clean Ru(10-10), MoF6 adsorbed, cell footprint 0.92 nm², gas pressure set to 10 Pa / transition-state theory on optB88-vdW//r2SCAN+rVV10 (remark: not checked against measurements; its electronic state is in doubt; r2SCAN+rVV10's magnetism here may be an artefact) / log10(θ) at adsorption-desorption equilibrium for the intact molecule, 250 °C, reactions ignored 0.0